According to r2SCAN, PdPtBi (space group C2/m) has a L* value of 81, a CIELAB red-green coordinate a* of 2, a yellowness (b*) of 5 and a C* of 5. At the r2SCAN level, Mg2ScPaS6 (space group R3) shows an energy separation ΔE to the next valence band of 0.06 eV. At the r2SCAN level, LaHBr2 (space group P6_3/mmc) shows a non-SOC r2SCAN band gap of 4.21 eV. According to HSE06, Fe(BC4N4)2·2H2O (space group I-42d) has a calculated minimum direct energy gap of 3.58 eV.